Simulation summary

amorphous Si3N4 surface with 4.3 NH2 and 4.3 NH groups per nm², as against an amorphous SiO2 surface with 4.1 OH groups per nm², initial uptake of tricarbonyl(trimethylenemethane)ruthenium after the inhibitor acetylacetone (enol) (100 Pa; a full layer wherever it stays), under 10 Pa of precursor by transition-state theory on optB88-vdW//r2SCAN+rVV10 (no better than guessing on published processes) (remark: r2SCAN+rVV10 missed its lab check on sticking probabilities; first steps on ideal surfaces, not a film's selectivity; one patch of a glass that a learned potential made; the limits are for a further step that takes 1 s or no time; the reference surface relaxed to a lower form; the slab has a lower form; this approach missed its lab check on selectivity) -> lower limit of log10 of the uptake rate on Si3N4 over that on SiO2 at 250 °C -12.0, lower limit of log10 of the uptake rate on Si3N4 over that on SiO2 at 350 °C -9.8, log10(r_Si3N4/r_SiO2) upper bound (250 °C) -9.7, log10(r_Si3N4/r_SiO2) upper bound (350 °C) -5.9